Calculated properties

Q: What does PBE give for cubic zirconium carbide (ε_[001] = +3%, uniaxial) (remark: without LO-TO splitting)?
A: The highest zone-center phonon frequency is 431 cm-1.
Measurements on unstrained ZrC (Fm-3m) find a zone-centre TO phonon of 13 THz, or 434 cm⁻¹ (zone-centre optical mode, TO and LO not distinguished).